Calculated properties

[the study of a defect (r²SCAN, against HSE06's band edges)] Sc2S3 (Fddd), Be on Sc's site: defect formation energy (DFE) with E_F at the center of the band gap, under defect-favoring growth conditions = 1.43 eV
[the study of a defect (r²SCAN, against HSE06's band edges)] LaNb7O12 (P21/c), interstitial Be: defect formation energy (DFE) with E_F at the center of the band gap, under defect-favoring growth conditions = 0.44 eV, interstitial formation energy at mid-gap (elemental reference) = -1.38 eV
[the study of a defect (r²SCAN, against HSE06's band edges)] beta-yttrium pyrosilicate (#12), calcium interstitial: defect formation energy (DFE) with E_F at the center of the band gap, under defect-favoring growth conditions = 1.58 eV, interstitial formation energy at mid-gap (elemental reference) = -1.06 eV
[the study of a defect (r²SCAN, against HSE06's band edges)] InGa7As8 (#216), iron interstitial: defect formation energy (DFE) with E_F at the center of the band gap, under defect-favoring growth conditions = 2.25 eV, interstitial formation energy at mid-gap (elemental reference) = 2.25 eV